Simulation summary

[DFT-r2SCAN] LaMg2Ni in Cmcm: formation energy per atom = -0.21 eV atom⁻¹
[r²SCAN+rVV10] SrSb2O4 in #12: mean Bader effective charge QB of Sr = 1.64 e, mean Bader effective charge QB of Sb = 1.87 e, mean Bader effective charge QB of O = -1.35 e